| Crystal | Space group | System | Functional | Remark | Result |
|---|---|---|---|---|---|
| perovskite-phase SrHfO3 with 1 magnesium substituted for hafnium and 1 oxygen vacancy for every 8 formula units | - | lowest arrangement found, stress-free, space group P1, pseudocubic axes a ≤ b ≤ c, single domain at 0 K and fixed strain | r2SCAN+rVV10 with PBEsol's Born charges and ε∞ | this method missed its lab check | mean static permittivity 24.9; static permittivity along a 27.2; static permittivity along b 24.1; static permittivity along c 23.6 |
| In-Ga-Zn oxide (amorphous, 1:2:1 metal atomic ratio) | - | O atom (bonded to 1 In, 1 Ga and 1 Zn at 1.85 to 2.09 Å), defect-free, quenched sample 2 | r2SCAN with semicore states | such values missed their lab check; a learned potential made the glass | quadrupole coupling C_Q of ¹⁷O 5.09 MHz |
| gaseous HfCl3(dmp) | - | name: trichloro(3-dimethylaminopropyl)hafnium | ωB97X-D3(BJ) | - | C-Hf-N angle 75 degrees; smallest Cl-Hf-Cl angle 99 degrees; largest Cl-Hf-Cl angle 119 degrees; smallest Cl-Hf-N angle 85 degrees; largest Cl-Hf-N angle 165 degrees |
| amorphous SiO2 surface at a coverage of 4.1 OH per nm² | - | O atom (in a molecule with no bond to the surface; bonded to H and C; donating an H bond to O) of intact adsorbed hexafluoroacetylacetone (enol), coverage 0.69 per nm² | r2SCAN on r2SCAN+rVV10 geometries | one small patch, and a learned potential made the glass; the surface is metastable, as it has a lower form | Bader charge of O (ground state) -1.17 e; Bader charge of O (with the core hole, counting its charge) -0.72 e; adsorbate's gain of Bader electrons with the core hole (which overstates the charge transfer) 0.05 |
| two-atom system of uncharged As and Re in free space | - | lowest electronic state found, relative to the separate atoms | scalar-relativistic ωB97M-V | not checked against measurements | interaction energy (0.8 Å apart) 496.0 eV; interaction energy (0.9 Å apart) 303.4 eV |
| CaBe2Ge2 | P4/nmm | r2SCAN structure | r2SCAN + Boltzmann transport with a constant relaxation time | this method missed its lab check on Hall coefficients for a constant mean free path; so anisotropic that a polycrystal's value can lie far from the mean | ordinary weak-field Hall coefficient at 295 K (negative if electron-like) (field along a) 4.39 ×10⁻¹⁰ m³/C; ordinary weak-field Hall coefficient at 295 K (negative if electron-like) (field along c) 1.13 ×10⁻¹⁰ m³/C; ordinary weak-field Hall coefficient at 295 K (negative if electron-like) (averaged over directions) 3.30 ×10⁻¹⁰ m³/C |
| a-InGaZnO4 model prepared by cooling at 3 K/ps | - | Ga atom (bonded to 5 O at 1.87 to 2.13 Å), defect-free, quenched sample 8 | DFT (r2SCAN) | such values missed their lab check; a learned potential made the glass | quadrupole coupling C_Q of ⁷¹Ga 12.6 MHz; field-gradient asymmetry η 0.28 |
| two-atom system of uncharged S and Y in free space | - | lowest electronic state found, relative to the separate atoms | scalar-relativistic PBE0 | not checked against measurements | interaction energy (0.2 Å apart) 11385.0 eV; interaction energy (0.25 Å apart) 6970.6 eV; interaction energy (0.3 Å apart) 4548.8 eV; interaction energy (0.35 Å apart) 3145.1 eV; interaction energy (0.4 Å apart) 2271.9 eV; interaction energy (0.45 Å apart) 1651.5 eV |
| hexagonal CdS | - | germanium incorporated on the sulfur sublattice (GeS) | hybrid DFT (HSE06) | a further charge may be stable | highest stable charge 4 e; lowest stable charge -1 e |
| Hf0.5Zr0.5O2:Gd (Pca2₁, 6.25% cation-site substitution, 1.56% of O sites vacant for charge balance) | - | (111) film at +1% biaxial strain, one quasi-random Hf15Zr15Gd2O63 cell, uniform polarization reversal through the tetragonal structure | r2SCAN+rVV10 | not checked against measurements; the tetragonal structure is distorted | switching barrier 46.0 meV per formula unit; energy of the reversed state relative to the start, with the dopants left in place 18.7 meV per formula unit; spontaneous polarization (half the charge switched along c) 46.5 μC/cm²; spontaneous polarization (normal to the film) 26.7 μC/cm² |
| Ru | P6_3/mmc, no. 194 | (2-1-10) surface plane, unreconstructed, terrace ending in a close pair of planes, vicinal to (10-10), second lowest-energy edge termination in PBEsol, whose least coordinated atom is Ru with 5 neighbours | r2SCAN+rVV10 on rescaled PBEsol geometries | not checked against measurements | surface energy 4.07 J/m² |
| an isolated pair of neutral Br and Hf atoms | - | lowest electronic state found, head-on collision, by centre-of-mass energy | scalar-relativistic PBE0 | not checked against measurements | distance of closest approach (at 300 eV) 0.913 Å; distance of closest approach (at 1000 eV) 0.675 Å; distance of closest approach (at 3000 eV) 0.4987 Å |
| gaseous Nb(NtBu)F | - | name: (tert-butylimido)fluoroniobium | binary-encounter-Bethe (BEB) theory on Hartree-Fock orbitals with an ωB97M-V threshold | not checked against measurements; Hartree-Fock's electronic state may differ from DFT's | peak total electron-impact ionization cross section 18.0 Å²; electron energy at the peak of the ionization cross section 78 eV |
| two-atom system of uncharged S and Te in free space | - | lowest electronic state found, head-on collision, by centre-of-mass energy | scalar-relativistic LDA | not checked against measurements | distance of closest approach (at 1 eV) 1.729 Å; distance of closest approach (at 3 eV) 1.677 Å; distance of closest approach (at 10 eV) 1.553 Å; distance of closest approach (at 30 eV) 1.364 Å; distance of closest approach (at 100 eV) 1.084 Å; distance of closest approach (at 300 eV) 0.820 Å |
| beta-Ga2O3 | - | carbon–hydrogen complex (C_O–H_i), charge +1, on the O site with 3 Ga at 1.84 to 1.94 Å, atom: O with 1 H at 1.05 Å, 3 Ga at 1.91 to 2.13 Å and 1 O at 2.48 Å, 1.0 Å from the defect | PBEsol ΔSCF on r2SCAN geometries | such values missed their lab check | core-level O 1s binding-energy shift (relative to the same site in the perfect crystal) 1.69 eV; core-level O 1s binding-energy shift (relative to the mean over O's sites in the perfect crystal) 1.80 eV |
| monoclinic HfO2 | P21/c | interstitial Mo, charge -1, spin 1/2, about C1 symmetry, nucleus: O with 4 Hf at 2.12 to 2.33 Å and 1 Mo at 2.36 Å, 2.36 Å from the atom with the most spin | r2SCAN on HSE06 geometries | - | quadrupole coupling eQVzz/h of ¹⁷O -1.46 MHz; net spin on the atom (in its Voronoi cell) 0.027 electrons |